DFT results

formula; symmetry; system; theory; remark; smallest-magnitude principal value of the ²⁵Mg hyperfine tensor [MHz]; ²⁵Mg A-tensor eigenvalue ranked second by absolute value [MHz]; largest-magnitude ²⁵Mg A-tensor eigenvalue [MHz]
beta-gallium sesquioxide; -; Mg-for-Ga substitution neighboring a Sn-for-Ga substitution, charge +1, spin 1/2, on the Ga site with 6 O at a mean 2.00 Å and the Ga site with 6 O at a mean 2.00 Å, about C1 symmetry, nucleus: Mg with 6 O at 1.98 to 2.12 Å, part of the defect, 2.12 Å from the atom with the most spin; DFT-HSE06; the isotropic part lacks core polarization; 1.49; 2.37; 2.37
monoclinic ZrO2; P21/c; Mg on Zr's site next to Nb on Zr's site, charge -2, spin 1/2, about C1 symmetry, nucleus: Mg with 6 O at 2.04 to 2.28 Å, part of the defect, 3.16 Å from the atom with the most spin; DFT-HSE06; the isotropic part lacks core polarization; -1.31; -1.32; -1.79
magnesium monoxide (MgO); -; Ti-for-Mg substitution, charge +1, spin 1/2, about D4h symmetry, nucleus: Mg with 6 O at 2.08 to 2.13 Å, 3.0 Å from the atom with the most spin, mean of 4 alike; DFT-HSE06; the isotropic part lacks core polarization; -0.36; -0.37; -0.85
aluminium nitride (AlN); -; Ge-for-Al substitution neighboring a Mg-for-Al substitution, charge +1, spin 1/2, about Cs symmetry, nucleus: Mg with 4 N at 1.99 to 2.20 Å, part of the defect, 2.2 Å from the atom with the most spin; DFT-HSE06; the isotropic part lacks core polarization; 3.72; 10.1; 10.1
θ-aluminum(III) oxide; -; Mg-for-Al substitution neighboring a H interstitial, charge -1, spin 1/2, on the Al site with 6 O at a mean 1.93 Å, about C1 symmetry, nucleus: Mg with 6 O at 1.97 to 2.12 Å, part of the defect, 2.52 Å from the atom with the most spin; DFT-HSE06; "this charge is never the stable one; the isotropic part lacks core polarization"; 0.59; 0.97; 1.10